DFT results

| Formula | Space group | Case | Method | Remark | Substitutional energy [eV] |
|---|---|---|---|---|---|
| Sr5Sn3 | No. 69 | substitutional Sb on the Sn site (SbSn) (8-fold site), 1 out of 12 | r2SCAN+D3(BJ) | - | -1.15 |
| B5P2AsSb2 | C2 | Bi substituting for Sb, 1 in 8 | DFT-PBEsol | doubtful: the cell isn't fully relaxed | 1.02 |
| ScInAlN3 | No. 10 | substitutional Pb on the Al site (PbAl), 1 out of 4 | DFT-PBEsol | - | 4.76 |
| ordered Cd0.8Hg0.2Se0.2Te0.8 | No. 8 | substitutional vanadium on the Cd site (site 4 of 4), 1 out of 12 | DFT-PBEsol | - | 1.47 |
| zinc-blende CdSe | - | substitutional Pt on the Cd site (PtCd), 1 out of 16 | DFT-PBEsol | doubtful | 2.56 |
| T′-La2CuO4 | I4/mmm | Ir substituting for Cu, 1 in 5 | DFT-r2SCAN | doubtful: the run may have ended in a false, metastable or unconverged electronic or spin state | 0.83 |
| TiCoSi | No. 157 | substitutional Re on the Si site (ReSi) (next to 6 Co and 3 Ti), 1 out of 9 | DFT-HSE06 | doubtful: it includes the strain energy of another functional's geometry | 3.50 |
| WSi5C6 | No. 3 | substitutional N on the C site (NC) (next to 3 Si and 1 W), 1 out of 12 | PET-OMAD-S (machine-learned potential) | - | -0.87 |
| BaIr2In9 | No. 191 | substitutional Fe on the Ir site (FeIr), 1 out of 4 | PET-OMat-S (machine-learned potential) | - | 0.91 |
| Y3AlC | Pm-3m | Hg substituting for Al, 1 in 8 | DFT-PBEsol | - | 0.00 |
| TiTaMoRu | F-43m | Bi substituting for Ta, 1 in 8 | SCAN+rVV10 | doubtful: it includes the strain energy of another functional's geometry | 2.38 |
| L12 NbRu3 | No. 221 | substitutional Al on the Nb site (AlNb), 1 out of 8 | DFT-r2SCAN | - | 0.55 |